Computed values

## Sc2Hf8Sn2N9 (R-3m)
DFT (r2SCAN) results
atomic volume: 13 Å³/atom

## HfSn4O10 (Pmma)
hybrid DFT (HSE06) results
calculated E_g (direct): 2.92 eV
calculated energy gap including spin-orbit interaction: 2.93 eV